First-principles data

HSE06 gives an O vacancy (charge +1; the missing O was bonded to 1 In, 1 Ga and 2 Zn; nearest metals Zn at 1.9 Å, Ga at 2.0 Å, In at 2.5 Å, Zn at 2.9 Å and Ga at 3.7 Å) in amorphous InGaZnO4 (cooled at 3 K/ps) (remark: not checked against measurements; a learned potential made the glass) an excess energy over the mean of the next higher and next lower charge states (positive means never the ground state) of 0.87 eV.